Crystal & Symmetry & System & Functional & Remark & Result \\
\hline
GaAl5PAs5 & Pmm2 & neutral As vacancy (site 2 of 5), 24-atom cell & HSE06 & - & calculated largest energy gap near the Fermi level 1.008 eV; calculated HOMO-LUMO energy gap ΔEHL 0.000 eV \\
Ta2Mo9 & P-1 & - & PBEsol & doubtful: it relaxed to a cell whose proportions differ from the given one's by over 8% & electronic density of states near the Fermi level (within about 0.4 eV) 0.522 states/eV per atom; isotropic shear modulus μ (Hill approximation) 120.8 GPa; isotropic Young's modulus in the Voigt–Reuss–Hill (VRH) scheme 315.2 GPa; polycrystalline Poisson's ratio ν (Hill average) 0.304; vL (polycrystal) 6.036 km/s; S-wave velocity of the polycrystalline material 3.201 km/s \\
B2 TiRu & Pm-3m & Sr substituting for Ti, 1 in 16 & BEEF-vdW & doubtful: it includes the strain energy of another functional's geometry & substitutional energy 4.57 eV \\
Sr2Au5Al5 & Pmmm & Pd substituting for Au (next to 6 Al), 1 in 10 & r2SCAN & - & electronic density of states near the Fermi level (within about 0.4 eV) 0.376 states/eV per atom \\
ordered W0.5Mo0.5S2 & - & free-standing 2D crystal & rSCAN & - & electron affinity χ 4.18 eV \\
Ag2In2Sn & P4/mbm & (101) surface, 7.6 Å film & HSE06 & doubtful & electronic density of states near the Fermi level (within about 0.2 eV) 0.282 states/eV per atom \\
SnTe2 & P-3m1 & - & HSE06 & - & electronic density of states near the Fermi level (within about 0.2 eV) 0.455 states/eV per atom; average Fermi velocity 9.698 10⁵ m/s \\
TlSbO3 & R-3 & S substituting for O, 1 in 18 & HSE06 & doubtful: it relaxed to a cell whose proportions differ from the given one's by over 8% & calculated largest energy gap near the Fermi level 3.749 eV; calculated HOMO-LUMO energy gap ΔEHL 3.749 eV \\
Cu11SbAs4Se16 & P1 & - & HSE06 & - & electronic density of states near the Fermi level (within about 0.4 eV) 0.273 states/eV per atom \\
Ca3MgO8 & R-3 & - & HSE06 & - & mass density 3.093 g/cm3; mean nearest-neighbour distance 1.736 angstrom; a-axis length 7.470 angstrom; c-axis length 9.082 angstrom; average distance from Mg to its 6 nearest neighbors 2.143 angstrom; average distance from Ca to its 6 nearest neighbors 2.348 angstrom \\
Na2Pb2S3 & P-1 & antimony incorporated on the lead sublattice, substituted fraction x = 1/10 & MS-B86bl & doubtful: it includes the strain energy of another functional's geometry & substitutional energy 1.48 eV \\
Bi10Te3 & R-3m & neutral antisite bismuth on the tellurium sublattice (6-fold site), supercell size: 52 atoms, chemical potential limit: Bi-rich & PET-OMat-S (machine-learned potential) & doubtful: it includes the strain energy of another functional's geometry & E_f 0.40 eV \\